We ran DFT (r2SCAN) on the 121Sb Mössbauer spectrum of Sr2ZnSbS5 (Cmc21) and found that its isomer shift against InSb (Sb) is -3.95 mm/s, its quadrupole coupling (Sb) is 3.20 mm/s, its field gradient Vzz (Sb) is -7.29 ×10²¹ V/m² and its field gradient's asymmetry (Sb) is 0.03.

We ran DFT (r2SCAN) on TmPtAs (thulium platinum arsenide) (P6<sub>3</sub>/mmc, no. 194) and found that its shear modulus is 47.2 GPa, its Young's modulus is 126 GPa, its Poisson ratio is 0.34, its density is 12.5 g/cm³, its hydrostatic bulk modulus is 120 GPa and its universal anisotropy index is 0.50.

When Ni<sub>2</sub>Pt<sub>2</sub>Cu<sub>3</sub> intermetallic (C2/m, no. 12) is calculated with DFT (r2SCAN), the shear modulus is 70.9 GPa, the Young's modulus is 190 GPa, the Poisson ratio is 0.34, the density is 13.3 g/cm³, the hydrostatic bulk modulus is 202 GPa and the universal anisotropy index is 0.93.

We ran DFT (r2SCAN) on Ag<sub>7</sub>NbS<sub>6</sub> (silver niobium sulfide) (P1, no. 1) and found that its electron density of states mass is 0.28 m_e, its effective density of conduction states at 300 K is 3.7e+18 per cm³, its distance to the next conduction band is 0.31 eV, its hole mass is 1.7 m_e, its hole density of states mass is 2.8 m_e and its effective density of valence states at 300 K is 1.2e+20 per cm³.

We ran DFT (r2SCAN) on Zn<sub>4</sub>Ca<sub>2</sub>GeSi<sub>3</sub> (P-4m2, no. 115) and found that its states at the Fermi level is 0.17 per eV per atom.

We ran DFT (r2SCAN) on AcPd<sub>4</sub>Cd intermetallic (F-43m, no. 216) and found that its states at Fermi level with spin-orbit coupling is 0.47 per eV per atom.

When Ti<sub>4</sub>CoIr intermetallic (P4/mmm, no. 123) is calculated with DFT (r2SCAN), the magnetic moment is 0.00 μB/atom.

We ran DFT (r2SCAN) on LaCu<sub>2</sub>CmO<sub>4</sub> (P-3m1, no. 164) and found that its hole mass (in the ab plane) is 13 m_e and its hole mass (along c) is 42 m_e.

When Ti7V6 (R-3m) is calculated with DFT (r2SCAN), the nearest neighbours (V–V) is 2.43 Å, the nearest neighbours (Ti–Ti) is 2.49 Å and the nearest neighbours (Ti–V) is 2.66 Å.

When TiPd<sub>3</sub>In intermetallic (C2/c, no. 15) is calculated with DFT (r2SCAN) (remark: metallic, and in good metals electrons carry most of the heat), the bulk over shear modulus is 3.33, the longitudinal sound speed is 4.76 km/s, the transverse sound speed is 2.20 km/s, the mean sound speed is 2.48 km/s, the Debye temperature is 294 K and the minimum lattice thermal conductivity is 0.81 W/(m K).

When Mg<sub>4</sub>IrAg<sub>2</sub> intermetallic (R-3m, no. 166) is calculated with DFT (r2SCAN), the interband ε2 (3 eV) is 7.4 and the interband ε2 (5 eV) is 3.1.

When Na2RhCuH6 (P-3m1) is calculated with DFT (r2SCAN), the formation energy is -0.27 eV/atom.